Calculated properties

Task: estimate the PBEsol result for YMn₃Ga₉ intermetallic in C2/m.
Answer: min. Mn–1NN distance 2.492 Å and longest Mn bond length in the first coordination shell 2.727 Å